- P63/mmc WS2(0001) on I-42m Cu2HgSiTe4(103): r2SCAN+rVV10 with HSE06 band edges valence offset (film less substrate) -0.659 eV, conduction offset (film less substrate) 0.151 eV
- PtSe2/ZrNI bilayer: HSE06 with r2SCAN's spin-orbit shift calculated lower sheet's gap 1.17 eV, calculated upper sheet's gap 1.74 eV
- Fm-3m Au(111) on R-3m Ba3P2O8(0001): r2SCAN+rVV10 with HSE06 band edges (remark: this method failed a lab check: a barrier's change between two metals on one substrate) electron barrier 5.83 eV, hole barrier 1.23 eV
- amorphous CaHfO3/4H-SiC interface: r2SCAN with hybrid band edges (remark: a learned potential made the glass) hole barrier 2.52 eV
- P63/mmc InSe(0001) on P63/mmc SrIn2P2(0001): r2SCAN+rVV10 shortest distance across 3.28 Å, interface dipole 0.323 eV
- α-FeSi2/Si(001) interface: r2SCAN interface energy 1.25 J/m²
- MoZnAl2 in I4/mmm: r2SCAN bulk modulus 154 GPa
- TiN(001) on Mo2C(111) (ζ-Fe2N structure): r2SCAN+rVV10 work of separation 2.86 J/m², work of adhesion (at most twice the metal's surface energy) 2.86 J/m², contact angle 52.9 degrees, spacing 1.72 Å
- Fm-3m Pt(111) on P-3m1 La2O2Se(0001), fit 3: r2SCAN+rVV10 (remark: this method failed a lab check: work of separation) work of separation 1.47 J/m²
- Fm-3m CoSi2(110) on Fm-3m CsF(110): r2SCAN+rVV10 with HSE06 band edges (remark: this method failed a lab check: a barrier's change between two metals on one substrate) electron barrier 3.80 eV, hole barrier 3.55 eV
- cubic K2SiF6(111) on top of tetragonal SnO2(101): r2SCAN+rVV10 work of separation 0.368 J/m², shortest distance across 2.80 Å, interface dipole -0.404 eV
- chalcopyrite-type ZnGeP2: an optimally tuned hybrid with spin-orbit coupling calculated band gap 1.89 eV; vs experiment: band gap = 2.2 eV
- cubic C(110) grown on perovskite LaLuO3(001): r2SCAN+rVV10 with HSE06 band edges valence offset (film less substrate) 0.803 eV, conduction offset (film less substrate) -0.448 eV
- rhombohedral PdCoO2(01-15) on top of hexagonal Re(0001): r2SCAN+rVV10 work of separation 3.45 J/m², shortest distance across 2.04 Å, contact potential -0.835 eV
- Fm-3m KCl(110) on R-3c In5Cl9(01-12): r2SCAN+rVV10 with HSE06 band edges valence offset (film less substrate) -0.384 eV, conduction offset (film less substrate) 2.53 eV
- cubic TlBr(100) grown on monoclinic Al2O3(100): r2SCAN+rVV10 with HSE06 band edges valence offset (film less substrate) 3.07 eV, conduction offset (film less substrate) -1.71 eV